## ordered Ta0.5Nb0.5C (space group I41/amd, no. 141), (101) surface plane, t_film = 8.0 Å
PET-OMAD-S (machine-learned potential) results
surface energy: 2.5 J/m2